Simulation summary

At the RPBE level, Mn at the Σ13 (510)[001] symmetric tilt grain boundary in fcc Cu (1.02 solute atoms per nm²) (remark: the same calculation in r2SCAN missed its lab check) shows a segregation energy from its most stable site in bulk Cu (negative if bound) (most stable site) of -0.39 eV.